Calculated properties

interstitial H near the interface of HfO2/SiO2 on Si(001) (model 2), 0.6 Å into the Si from interface 4, the lower (001) face of Si against SiO2, bonded to 1 O at charge +1, bonded to 1 Hf + 1 Si at charge -1; hybrid DFT (HSE06) (remark: one site in one model; shallow levels aren't counted; its depth differs with its charge); stable charge with the Fermi level at the VBM of Si 1 e; stable charge with the Fermi level at the CBM of Si -1 e
Ru2Al3 in I4/mmm, #139, He hopping between interstitial positions, [001] direction, where diffusivity is lowest; RPBE + harmonic transition-state theory on rescaled r2SCAN geometries and vibrations (remark: not checked against measurements; most of the impurity would be trapped at vacancies, so a measured diffusivity would be lower; reaching this path from the most stable site may cost more); log10 of the diffusivity in m²/s (100 °C) -21.2; log10 of the diffusivity in m²/s (400 °C) -14.3; log10 of the diffusivity in m²/s (800 °C) -11.2; activation energy of diffusion (Arrhenius slope at 400 °C) 1.13 eV; log10 of the diffusion prefactor D0 in m²/s (400 °C) -5.8
NiSi in Pnma, #62, tungsten atoms randomly occupying nickel lattice sites, 24% of Ni sites, equivalent to 12.0 per 100 total lattice sites; r2SCAN on PBEsol geometries (remark: a cell changed shape, which a film might not allow); rough share of the projected density of states at the Fermi level (on Ni) 56 %; rough share of the projected density of states at the Fermi level (on Si) 14 %; rough share of the projected density of states at the Fermi level (on W) 31 %
reaction RhCp(CO)2* → Rh(CO)2* + (Cp)* on Rh(211) precovered with 11.2 H per nm², cell cross-section 1.78 nm^2; harmonic transition-state theory on RPBE//rev-vdW-DF2 (remark: only an estimate, as no saddle converged; may be too fast, as any rise to the separated fragments isn't counted); log10 of the reaction probability per collision from the gas (300 °C, if the layer doesn't block it) -0.1
4H-SiC in P63mc, #186, N interstitial defect neighboring a S-on-C substitution, at the h site of C, total magnetic moment 1 μ_B for q = 0 and 0 μ_B for q = -1, metastable configuration for q = -1; DD-r2SCAN (remark: one charge is never the lowest (negative U)); transition level above valence band (0/-1) 3.33 eV; transition level below conduction band (0/-1) 0.17 eV
bare W(110), Al atom (in C4H10AlO; bonded to O and C, and to 2 W of the surface) of the adsorbed product of the step AlMe2(OiPr) → AlMe(OiPr)* + Me*, coverage 0.88 per nm²; r2SCAN ΔSCF on r2SCAN+rVV10 geometries (remark: its lab check passed, but had no case like this; its calibration, in a metal, may not carry over; the product may have lower forms); core-level Al 2p3/2 binding energy (from the Fermi level, calibrated to one measured line) 72.67 eV
Zn_W substitutional defect in amorphous W50Si20N30, site-averaged; DFT (r2SCAN) (remark: not checked against measurements; a learned potential made the glass; the glass settled further at some sites); substitution energy (against bulk Zn and bulk W) 1.04 eV
a-In-Zn-O (cation ratio In:Zn = 1:2), In atom (bonded to 5 O; to 6 O without the defect; 2.65 Å from the defect) at an O vacancy holding one H (charge +1; as H on metal; the missing O was bonded to 3 In and 2 Zn; nearest metals Zn at 1.9 Å, In at 2.1 Å, In at 2.5 Å, In at 2.7 Å and Zn at 2.7 Å); DFT (r2SCAN) (remark: such values missed their lab check, which had only other elements; a learned potential made the glass); quadrupole coupling C_Q of ¹¹⁵In 291 MHz; field-gradient asymmetry η 0.41
cubic BN (F-43m) with Ge on 6.25% of the B sites (5.3×10²¹ cm⁻³), periodic array of neutral dopants, at the undoped r2SCAN lattice, no spin-orbit coupling; DFT (r2SCAN) (remark: the same calculation in HSE06 missed its lab check); optical effective mass of the electrons 0.481 m_e; unscreened plasma energy 3.91 eV
near-interface V_Si in a SiO2/Si0.5Ge0.5(001) stack (Si0.5Ge0.5 strained to Si), d = 2.2 Å from interface 1 into Si0.5Ge0.5, Ge_2Si_2 coordination, Fermi level at the Si0.5Ge0.5 valence-band maximum, Si reference; HISS (remark: one site in one model; not converged with the cell's size; not checked against measurements); formation energy (charge 0) 2.32 eV
a-InGaZnO4 (cooling rate 270 K/ps), O atom (neighbours Zn at 2.01 Å (which has 4 O), Zn at 2.06 Å (4 O), In at 2.21 Å (5 O), In at 2.22 Å (5 O)), pristine structure from quench run 8, 1 eV line broadening, absolute energy scale set by the measured peak of ZnO; r2SCAN with half a core hole (remark: such values missed their lab check; a learned potential made the glass); onset of the O K-edge absorption (where the cross-section reaches 0.25 Mb) 531.68 eV; centroid of the O K-edge absorption (over 528 to 548 eV) 538.30 eV; peak energy of the O K-edge absorption (1st of 3 peaks) 533.9 eV; peak energy of the O K-edge absorption (2nd of 3 peaks) 536.7 eV; peak energy of the O K-edge absorption (3rd of 3 peaks) 542.3 eV
interstitial H in amorphous In2O3 (in cells of 150 atoms), 150-atom sample no. 6; hybrid DFT (HSE06) (remark: a learned potential made the glass; the activation energy is too high, to judge by measurements on In-Ga-Zn oxides); long-range migration barrier from the deepest site (charge +1) 1.52 eV
gas-phase abstraction reaction between Pt(acac)2 and NH2 producing Pt(CH3C(O)CHC(CH2)O)(acac) plus NH3, acac: acetylacetonate; transition-state theory with Eckart tunneling on ωB97M-V//ωB97X-D3(BJ) (remark: not checked against measurements); log10 of the reaction probability per collision (100 °C, high-pressure limit) -6.9; log10 of the reaction probability per collision (200 °C, high-pressure limit) -6.3; log10 of the reaction probability per collision (300 °C, high-pressure limit) -5.9; log10 of the reaction probability per collision (400 °C, high-pressure limit) -5.6
bond-breaking step Ir(CH2CHCH2)3* → Ir(CH2CHCH2)2(CH2CHCH)* + H* on hydrogen-precovered iridium (211), 5.5 H nm⁻², cell cross-section 1.82 nm^2; rev-vdW-DF2 (remark: the barrier may be too high, as the path starts above the reactants' lowest state); C-H distance in the transition state (breaking bond) 1.54 Å; magnitude of the transition state's imaginary frequency (rigid slab) 806 cm-1; net Bader charge on the adsorbate in the transition state -0.21 e; zero-point correction to the forward barrier -0.11 eV
the aqueous cleavage of the In-As bond of In(OH)2(H2O)-AsH2 (a cluster model of InAs) by acid hydrolysis with H3O⁺, 3 further explicit waters, etchant at 1 mol/L, hydrolysis; r2SCAN-D4/SMD//B3LYP-D4 (remark: this method missed its lab check; includes the metal's uptake of water; the metal may hold too few waters); Gibbs energy of the first transition state relative to the separated reactants (3 H transfers, 25 °C) 43.1 kJ/mol; Gibbs energy of the intermediate relative to the separated reactants (with the bond whole and no new group other than water on the metal, 25 °C) -5.0 kJ/mol; Gibbs energy of the second transition state relative to the separated reactants (In-As breaks, 25 °C) 17.4 kJ/mol; Gibbs energy of the product complex relative to the separated reactants (25 °C) 2.8 kJ/mol
ZrSiO4 in I41/amd, Al on Si's site next to P on Si's site, in its lowest form at each charge; HSEsol (remark: the pair may not be bound; not checked against measurements); transition level above valence band (0/-2) 5.97 eV; pressure coefficient of the transition level's height above the valence band (0/-2) 24 meV/GPa; pressure coefficient of the transition level's depth below the conduction band (0/-2) 1 meV/GPa
amorphous Ga-Zn oxide (Ga:Zn = 1:1), Zn atom (bonded to 4 O; 2.79 Å from the defect) at interstitial H (charge +1; as a hydroxyl; nearest metals Ga at 2.4 Å, Ga at 2.5 Å, Zn at 2.8 Å, Zn at 2.8 Å and Ga at 3.0 Å); HSE06 on r2SCAN geometries (remark: such values missed their lab check; a learned potential made the glass); quadrupole coupling C_Q of ⁶⁷Zn 24.0 MHz
CdTe, P-on-Te substitution neighboring a P-on-Te substitution, charge +1, C2v symmetry, local vibrational mode: the 3rd highest of 5, shared by the defect's P and P; DFT (r2SCAN); share of the mode's kinetic energy (on the other of the defect's two P) 0.44; share of the mode's kinetic energy (on one of the defect's two P) 0.43; share of the mode's kinetic energy (on a Cd 2.60 Å from the defect's P, the highest in share of 4 such) 0.03; share of the mode's kinetic energy (on a Cd 2.60 Å from the defect's P, the 2nd highest in share of 4 such) 0.03; share of the mode's kinetic energy (on a Cd 2.60 Å from the defect's P, the 3rd highest in share of 4 such) 0.03; share of the mode's kinetic energy (on a Cd 2.60 Å from the defect's P, the 4th highest in share of 4 such) 0.03
C in Fd-3m, #227, substitutional La impurity, net charge -1 e; PBEsol (partly with r2SCAN force constants) + T-matrix (remark: not checked against measurements; from a small supercell, whose images affect the defect strongly); lowest resonant phonon-scattering frequency (sharp or broad, from the scattering phase shifts) 4.1 THz
amorphous HfAl2O5 network, reaction Hf-O + NH3 → Hf-NH2 + H-O of one molecule with one Hf-O bond, at one 3.89 Å bond picked for a low transition state, with the attacked Hf bonded to 6 O, and the leaving O to 1 Al and 2 Hf at angles of 64°, 67° and 134° to the bond, with the molecule beside it, before it reacts; r2SCAN+rVV10 (remark: a learned potential made the glass; other bonds change too); distance from the attacked Hf to the leaving O 3.84 Å; distance from the attacked Hf to the molecule's N 2.61 Å; distance from the molecule's N to the transferred H 1.02 Å; distance from the leaving O to the transferred H 2.28 Å
trisilylamine adsorbed on Si(100)-(2×1), with one F on each dimer atom, coverage 0.85 per nm², reacted: split into Si3NH8F (with F from the surface, unbound) and H (on Si), 1 Si-H bond opened; RPBE-D3//r2SCAN+rVV10 (remark: not checked against measurements; other products may be lower); reactive adsorption energy from the gas (negative if exothermic) -0.97 eV
zinc and titanium co-doped AlN, hexagonal BN-like polymorph with planarity enforced, 8.33% and 8.33% of cation sites respectively, in-plane cell vectors of the wurtzite phase's (0001) plane scaled by +1% biaxial strain, one special quasi-random Al40Zn4Ti4N48 cell; DFT (r2SCAN) (remark: not checked against measurements); lattice constant a 3.173 Å; lattice constant c 4.421 Å
CH3 adsorbate on the silicon-terminated (10-12) face of NbSi2 already covered by 9.8 additional silicon atoms per square nanometer, cell cross-section 1.53 nm^2; rev-vdW-DF2; shortest bond from adsorbate C to surface Si 1.89 Å; C-H bond length within the adsorbate 1.10 Å
the fourth intermediate in the aqueous cleavage of the Zr-O bond of Zr(OH)3-OSi(OH)3 (a cluster model of a silicate of Zr) by H2O2 (keeping its O-O bond), 3 further explicit waters, etchant at 1 mol/L, a path on which the metal first binds the new group; at this point: with the bond whole and a new group other than water on the metal; B3LYP-D4/C-PCM; Zr-O distance (bond to the leaving group) 2.569 Å
interstitial H near the interface of HfO2 on Ga-terminated GaAs(001), 2.5 Å into the GaAs from interface 2, the lower cation-terminated (001) face of GaAs against HfO2, bonded to 1 As at charge +1, bonded to 1 Ga at charge -1; hybrid DFT (HSE06) (remark: one site in one model; its depth differs with its charge; this method missed its lab check; includes rebonding); mass-weighted displacement ΔQ between the charge states (+1/-1) 15.9 amu^½ Å
HfO2 in Pca21, #29, F-on-O substitution neighboring a F-on-O substitution, charge +1, spin 1/2, on the O site with 3 Hf at a mean 2.10 Å and the O site with 3 Hf at a mean 2.10 Å, about C1 symmetry, nucleus: Hf with 7 O at 2.07 to 2.25 Å, 3.18 Å from the atom with the most spin; r2SCAN on HSE06 geometries (remark: this charge is never the stable one; the electron may be partly the host's own); net spin on the atom (in its Voronoi cell) 0.211 electrons
rutile SnO2 in P42/mnm, Au on Sn's site, charge 0, spin 1/2, about C2h symmetry, nucleus: Sn with 6 O at 2.01 to 2.07 Å, 3.22 Å from the atom with the most spin, mean of 2 alike; r2SCAN on HSE06 geometries; net spin on the atom (in its Voronoi cell) 0.001 electrons
beta-Si3N4 in P63/m, interstitial Ir, charge -2, spin 1/2, about C3h symmetry, nucleus: Si with 4 N at 1.72 to 1.74 Å, 6.05 Å from the atom with the most spin, mean of 6 alike; PBEsol on HSE06 geometries (remark: this charge is never the stable one); net spin on the atom (in its Voronoi cell) 0.000 electrons
gas-phase oxidative addition IrCp(CO) + GeH4 → IrH(GeH3)Cp(CO); ωB97X-D3(BJ); reaction entropy at 298 K and 1 bar -157.7 J/(mol K); zero-point contribution to the reaction enthalpy 10.7 kJ/mol
an In dangling bond (backed by two P and one O) with Si in place of the In near the interface of Al2O3 on In-terminated InP(001), 0.3 Å into the InP from interface 2, the lower cation-terminated (001) face of InP against Al2O3; TASK (remark: one site in one model; a metastable level in HSE06; a nearby site is lower; a lower state of another sort isn't counted; the same calculation in HSE06 missed its lab check); transition level above valence band of InP (0/-1) 1.13 eV
SiGe etching by aqueous OH⁻ plus N(CH3)4⁺ (cluster SiH(GeH3)2-GeH3, Si-Ge bond broken), with 3 extra water molecules treated explicitly, 1 mol L⁻¹ preassembled etchant, via an associative pathway; ωB97M-V/SMD//B3LYP-D4 (remark: this method missed its lab check); Gibbs energy of the reactant complex relative to the separated reactants (25 °C) 26.1 kJ/mol; Gibbs energy of the first transition state relative to the separated reactants (Si-O forms, 25 °C) 47.1 kJ/mol; Gibbs energy of the first intermediate relative to the separated reactants (adduct, 25 °C) 19.3 kJ/mol; Gibbs energy of the second intermediate relative to the separated reactants (with the bond broken and a new group on the center, 25 °C) 10.6 kJ/mol; Gibbs energy of the third transition state relative to the separated reactants (H transfer, 25 °C) 23.9 kJ/mol; Gibbs energy of the product complex relative to the separated reactants (25 °C) -50.5 kJ/mol
amorphous InGaZn4O7 with an amorphous HfO2 overlayer, O atom (bonded to 1 H at 0.98 Å, 2 Zn at 1.96 to 2.05 Å and 1 Hf at 2.31 Å; bonded to the added H; 0.8 Å into the amorphous InGaZn4O7 from the interface) at an O vacancy with added 2 H (charge +4; 0.5 Å into the amorphous InGaZn4O7 from the interface) in a stack; HSE06 ΔSCF (remark: atoms' shifts narrowly missed their lab check; one small model of the interface; includes a wider rearrangement of the stack; an unsure alignment; atoms move off their sites; the passivant doesn't stay bonded at the defect; the defect has rebonded away from its first site); core-level O 1s binding-energy shift (relative to the mean line inside the amorphous InGaZn4O7 without the defect) 2.23 eV